{"compound": "Zr₃Si₂", "space_group": "No. 127", "system": "on the lattice of La3Si2", "method": "LDA", "density of states within about 0.2 eV of the Fermi level [states/eV per atom]": 1.153}
{"compound": "BaTi₂HfO₆", "space_group": "No. 155", "method": "GGA-PBE", "density of states within about 0.2 eV of the Fermi level [states/eV per atom]": 0.366, "spin polarisation near the Fermi level [%]": 59.08, "largest spin moment on one atom [μB]": 0.524}
{"compound": "Nb₄AsP₃", "space_group": "No. 5", "system": "+2% biaxial strain in the (010) plane", "method": "GGA-PBEsol", "remark": "doubtful", "density of states within about 0.2 eV of the Fermi level [states/eV per atom]": 0.122}
{"compound": "LiPd₂Zn", "space_group": "No. 225", "method": "PW91+SOC", "density of states within about 0.2 eV of the Fermi level [states/eV per atom]": 0.181, "mean Fermi velocity [10⁵ m/s]": 10.04}